wurtzite-structure Al0.67Sc0.33N with 8.33% of its cation sites occupied by La, (0001)-oriented film at 0% biaxial strain, single Al28Sc16La4N48 special quasirandom structure
functional: LDA
remark: not checked against measurements
ε⊥^S (static, E ⊥ c): 11.75
static dielectric constant along c at fixed strain: 16.01

MoF5/Si2H6 thermal ALD process for MoSi2 on Si-terminated hexagonal MoSi2(10-11), doses: 10 Pa for 2 s then 100 Pa for 10 s, with 5 s purges
functional: a mean-field microkinetic model on r²SCAN+rVV10//rev-vdW-DF2 (worse than guessing on published processes)
remark: this model missed its lab check; some by-products' volatility is assumed; saturation is unsure, as dense layers rebuild the surface; self-limited growth; the amount may depend on the film's assumed reach
net Mo loading per cycle at T = 300 °C: 12 atoms/nm²
net Si loading per cycle at T = 300 °C: 24 atoms/nm²
net Mo loading per cycle at T = 400 °C: 13 atoms/nm²
net Si loading per cycle at T = 400 °C: 25 atoms/nm²

shorted thin-film capacitor of wurtzite-structured GaN(0001) with Si-terminated CoSi2(111) as top and bottom electrodes, 8-cation-plane slab, CoSi2 of the fluorite type strained in plane to fit the ferroelectric, abrupt interfaces, no domain walls
functional: PBEsol with a finer k-mesh on r²SCAN+rVV10 geometries
remark: the same calculation in HSE06 missed its lab check; an electrode reconstructed; a band edge is near the Fermi level in r2SCAN+rVV10, so carriers may spill into the film; in GaN, electron barriers came out too high and hole barriers too low
Schottky barrier for electrons ΦBn (P away from the contact): -0.04 eV
φBn at the interface where P points from the film into the electrode: 0.80 eV
hole SBH at the interface on the tail side of the polarization vector: 1.93 eV
Schottky barrier for holes ΦBp (P toward the contact): 1.08 eV

one Sn adatom on free-standing monolayer 1T-PtSe2 with one Pt vacancy
functional: r²SCAN+rVV10
remark: not checked against measurements; may not be converged; the atom pulls one of the sheet's from its place; a trap on the path costs more to leave; from below, a trap on the path costs more to leave; assumes that the spin changes freely; leaving the opening costs more
top-to-bottom penetration barrier (Eb) from the as-landed adsorbed state: 1.06 eV
Eb(bottom→top) through the sheet, referenced to the landing site: 1.15 eV

m-HfO2, Tc on Hf's site, in its lowest form at each charge
functional: r²SCAN
remark: the supercell may bias an open shell's anisotropy; not checked against measurements
lowest principal value of the elastic dipole tensor for q = +1, EF = E_VBM (positive = expansive): -9.6 eV
intermediate principal value of the elastic dipole tensor (positive = expansive) for charge state +1, Fermi level at the VBM: -6.9 eV
P1 in the +1 charge state for EF = Ev (elastic dipole principal values ordered P1 ≥ P2 ≥ P3, positive for dilatation of the crystal): -4.9 eV

(0001)-oriented α-Al2O3 with its surface hydroxylated to 15.3 bridging OH per nm², C atom (in C2F3O2; bonded to 2 O and C) of the adsorbed product of the step OH* + CF3COOH → O2CCF3* + H2O, 0.73 nm⁻² coverage
functional: r²SCAN+rVV10
remark: the product may have lower forms
min. C-O bond distance: 1.22 Å
largest bond length d(C–O): 1.29 Å
internuclear distance of the carbon-carbon bond: 1.57 Å
height above the topmost non-hydrogen atom of the adsorbate-free surface: 1.6 Å

InGaZnO4 in the amorphous phase, In atom (bonded to 5 O; 3.04 Å from the defect) at interstitial H (charge +1; as a hydroxyl; nearest metals Ga at 2.4 Å, In at 2.5 Å, In at 2.7 Å, In at 2.9 Å and In at 3.0 Å)
functional: HSE06 on r²SCAN geometries
remark: such values missed their lab check, which had only other elements; a learned potential made the glass; the sign means little, as η is near 1
¹¹⁵In quadrupolar coupling constant C_Q: -170 MHz

clean RuAl(110) surface, C atom (bonded to 3 H and O) of intact adsorbed SiMe3(OMe), 1.00 nm⁻² coverage
functional: r²SCAN on r²SCAN+rVV10 geometries
remark: at best metastable, as a reacted form is lower
Bader effective charge of carbon in the ground state: 0.47 e
QTAIM charge of C in the presence of the core hole, including the hole's charge: -0.60 e
gain in QTAIM electron population of the adsorbate due to the core hole (exaggerates the charge transfer): 0.40

Ta2N (P-31m), Cl_i defect, another low-lying interstitial site, chlorine adjacent to 6 tantalum and 8 nitrogen atoms, 2.16 Å from the nearest tantalum position in the perfect crystal
functional: r²SCAN
remark: rough, from a coarse k-mesh
defect relaxation volume: 13.6 Å3

interstitial oxygen in amorphous indium zinc oxide (In:Zn = 2:1), at a site where it rests at charge 0 as a peroxide ion, with O bonded to Zn at 1.96 Å, In at 2.20 Å, In at 2.56 Å, and O bonded to Zn at 2.03 Å, In at 2.23 Å
functional: r²SCAN
remark: a learned potential made the glass; not checked against measurements, and a related check on crystals missed; one site in one model
(0/−2) transition level above the valence band: 0.44 eV

CH2C(CH2)CCH* dissociation to CH2C(CH)CCH* + H* over the Ru/Si-terminated CsCl-type RuSi(110) slab
functional: r²SCAN+rVV10//rev-vdW-DF2
remark: the same calculation in rev-vdW-DF2 missed its lab check
barrier height from the adsorbed reactant to the transition state: 0.79 eV

metathesis reaction MoO2F2 + AlI3 → MoO2FI + AlFI2 in the gas phase
functional: collision theory for hard spheres 5 Å across
remark: not checked against measurements; no saddle was found, and the real rate may be far lower; one step's saddle wasn't found in DFT
decadic logarithm of an upper limit on the reaction rate constant in cm³ per molecule per second at 100 °C in the high-pressure limit: -9.7
decadic logarithm of an upper limit on the reaction rate constant in cm³ per molecule per second at 200 °C in the high-pressure limit: -9.6
decadic logarithm of an upper limit on the reaction rate constant in cm³ per molecule per second at 300 °C in the high-pressure limit: -9.6
decadic logarithm of an upper limit on the reaction rate constant in cm³ per molecule per second at 400 °C in the high-pressure limit: -9.6

gas-phase protolysis Ir(EtCp)(cod) + HCl → Ir(cod)Cl + EtCpH, EtCpH: 1-ethylcyclopentadiene, cod: 1,5-cyclooctadiene
functional: ωB97M-V//ωB97X-D3(BJ)
Eckart transmission coefficient for the highest-energy transition state at 100 °C: 1
Eckart transmission coefficient for the highest-energy transition state at 200 °C: 1
Eckart transmission coefficient for the highest-energy transition state at 300 °C: 1
Eckart transmission coefficient for the highest-energy transition state at 400 °C: 1

free-standing h-BN monolayer with one HF molecule on it and a four-atom pore (one N and its three neighbours removed) whose 6 edge atoms are replaced by O
functional: HSE06-D3(BJ) on r²SCAN+rVV10 geometries
remark: r2SCAN+rVV10 missed its lab check on the few such cases measured
physical adsorption energy (negative = energetically favorable): -0.390 eV

amorphous Ta2O5 with 4.7 OH per 100 Å² of surface, reaction O-H* + HfCpCl3 → O-Hf(C5H5)Cl2* + HCl (HfCpCl3 = trichloro(cyclopentadienyl)hafnium), 1.27 nm² surface unit cell
functional: r²SCAN+rVV10
remark: this method missed its lab check on barriers; one patch of a glass that a learned potential made; other bonds change too; the slab has a lower form
ΔETS (vs. separated reactants): -1.04 eV

ZnF2(110), reaction Zn* + 2 F* + pyridine(g) → Zn vacancy + ZnF2(py)(g) (py = pyridine) at a top Zn atom (originally bonded to 5 F), 1.65 nm² cell
functional: rev-vdW-DF2//r²SCAN+rVV10
remark: not checked against measurements
overall reaction energy per atom removed: 2.06 eV

reaction Ni(tmeda)Cl2* + SiH3* → Ni(tmeda)Cl* + SiH3Cl* on Ni/Si-terminated NiSi(111), tmeda: tetramethylethylenediamine
functional: harmonic transition-state theory on RPBE//rev-vdW-DF2
remark: no saddle, as the path falls straight to the products; further bonds break past the saddle
log10 of the forward reaction rate per site in s⁻¹ at unit coverages and 200 °C: -0.2
log10 of the forward reaction rate per site in s⁻¹ at unit coverages and 300 °C: 1.8
log10 of the forward reaction rate per site in s⁻¹ at unit coverages and 400 °C: 3.2
log10 of the backward rate constant in site⁻¹ s⁻¹ at 300 °C and unit coverages: -2.3

Ru(cyclo[CCHCHCHCH])Cp adsorbed on Ru(10-15)
functional: r²SCAN+rVV10//rev-vdW-DF2
remark: the same calculation in rev-vdW-DF2 missed its lab check
formation energy relative to Ru(s), CH4(g) and H2(g): 9.08 eV

a single Ir adatom at an A step (with a square microfacet), with Bi in every second site of its edge, of Ir(111)
functional: PBEsol
remark: the same calculation in r2SCAN+rVV10 missed its lab check on metal adatoms; the adatom is metastable, as it's lower once it enters or rearranges the surface; the added element's arrangement is assumed
adsorption energy at the step foot, relative to the free atom (negative = bound): -7.297 eV

an SnS-type monolayer of GeS, at +4% biaxial strain, in a form with no polar shift, on the polar form's lattice
functional: r²SCAN+rVV10
remark: not checked against measurements
total energy with respect to the polar structure: 1032.09 meV per 4-atom cell

the reaction CH3CH(CH3)NCCH* → CH3C(CH3)NCCH* + H* on Co/Si-terminated CoSi(100)
functional: RPBE//rev-vdW-DF2
barrier height from the adsorbed reactant to the transition state: 1.20 eV

amorphous SiO2 with 4.1 OH per nm², reaction CCTBA → Co2(CO)5(C6H10)* + CO (CCTBA = dicobalt hexacarbonyl tert-butylacetylene), 1.45 nm² cell, gas at 10 Pa
functional: transition-state theory on ωB97M-V//r²SCAN+rVV10
remark: r2SCAN+rVV10 missed its lab check on sticking probabilities; a lower path may exist; its electronic state is in doubt; one patch of a glass that a learned potential made; the saddle may be that of another motion; the slab has a lower form
base-10 logarithm of the per-site net rate in s⁻¹ at 150 °C, assuming no competing reactions: -5.7
base-10 logarithm of the per-site net rate in s⁻¹ at 250 °C, assuming no competing reactions: -4.7
base-10 logarithm of the per-site net rate in s⁻¹ at 350 °C, assuming no competing reactions: -4.0
base-10 logarithm of the per-site net rate in s⁻¹ at 450 °C, assuming no competing reactions: -3.5

adsorbate-free Mo (110) facet, Cl atom (bonded to 3 Mo of the surface) of adsorbed atomic Cl, 0.89 nm⁻² coverage
functional: PBEsol ΔSCF on r²SCAN+rVV10 geometries
remark: not checked against measurements
Cl 2p3/2 core-level shift (CLS) from Cl bound to H in gas-phase HCl after conversion to the vacuum scale by adding the adsorbate-free surface's work function: -3.22 eV

isolated Fe atom on substrate-free 1H-WS2 single layer with a same-side S vacancy pair on nearest-neighbour sites of the upper face
functional: r²SCAN+rVV10
remark: this method missed its lab check
binding energy at the global-minimum site with respect to the free atom, positive if bound: 3.85 eV
transition-state energy for penetration relative to the free atom: -0.16 eV
energy at the most stable site relative to bulk Fe: 1.04 eV
energy at the through-sheet saddle point with respect to bulk iron: 4.72 eV
ΔE_min (ref. adatom on pristine sheet): -2.19 eV
energy at the through-sheet saddle point with respect to an adatom on the defect-free sheet: 1.49 eV

MFM capacitor of tetragonal (P4mm) BaTiO3 (001) with its Co-terminated CoAl(001) top and bottom electrodes shorted, 16 cation planes thick, ending in TiO2 below and BaO above, CsCl-type CoAl strained to fit the film, abrupt single-domain model, at the bottom electrode
functional: LDA on r²SCAN+rVV10 geometries
remark: the same calculation in r2SCAN+rVV10 missed its lab check; carriers spilled into the film in r2SCAN+rVV10, so barriers and fields reflect a pinned band edge, not the interface; sensitive to spin; includes any change in the interface's bonding
electron barrier with polarization pointing away from the electrode minus that with it pointing toward the electrode: 0.55 eV

gaseous S2F2⁻, doublet, anion of: disulfur difluoride
functional: ωB97X-D3(BJ)
harmonic frequency 1 of 6 (lowest to highest): 76 cm-1
harmonic frequency 2 of 6 (lowest to highest): 108 cm-1
harmonic frequency 3 of 6 (lowest to highest): 262 cm-1
harmonic frequency 4 of 6 (lowest to highest): 280 cm-1
harmonic frequency 5 of 6 (lowest to highest): 571 cm-1
harmonic frequency 6 of 6 (lowest to highest): 586 cm-1

a-InGaZnO (In:Ga:Zn = 5:1:3), Zn atom (bonded to 4 O at 1.99 to 2.18 Å), pristine, quenched model 3
functional: r²SCAN with semicore states
remark: such values missed their lab check; a learned potential made the glass
⁶⁷Zn NQCC (C_Q): 38.6 MHz

HfSiO4 (I41/amd), Sn on Hf's site
functional: r²SCAN with HSE06 band edges
remark: such peaks were too low in GaN
emission peak energy for radiative hole capture in charge state -2: 3.90 eV

CH3NC(CH3)NCH* on Rh(111)
functional: rev-vdW-DF2
remark: this method missed its lab check; some starts fell apart, so it may be short-lived
formation energy referenced to gas-phase CH4, NH3 and H2: 3.59 eV

interstitial O at the coincidence interface of NiAl(110) with bcc Ta(110), interstitial solute at its most stable position, 0.70 nm² of interface per solute, lattices rotated 0° and matched at 2:3 surface cells, imposed tantalum strains 0.1% and 0.1%
functional: r²SCAN
remark: not checked against measurements; an idealized interface, with no sites tried inside the Ta
E_segr vs interstitial solute in bulk NiAl (<0 = bound): -3.81 eV

tetragonal P42/nmc HfO2 with Ge substituting 18.8% of the cations, no applied stress, one SQS realization with cell contents Hf26Ge6O64
functional: r²SCAN+rVV10
remark: not checked against measurements; the tetragonal cell is distorted, and is tetragonal only on average
isotropic aggregate bulk modulus, (KV + KR)/2: 176 GPa
Hill-averaged shear modulus: 63 GPa

adlayer of NiCp on Si-terminated NiSi2(111), 1.54 nm² surface supercell
functional: optB88-vdW//rev-vdW-DF2
remark: not checked against measurements; the surface itself rearranges; at best metastable in rev-vdW-DF2
E_f per adsorbate at 5.2 nm⁻² (average, referenced to Ni(s), CH4(g) and H2(g)): 5.74 eV